DFT results

cubic gallium arsenide, Ti interstitial defect, charge +1, spin 3/2, about Td symmetry, nucleus: As with 4 Ga at 2.39 to 2.46 Å, 5.02 Å from the atom with the most spin, mean of 4 alike by PBEsol on HSE06 geometries → ⁷⁵As NQCC 35.5 MHz, integrated spin magnetization in the atom's Voronoi volume 0.000 electrons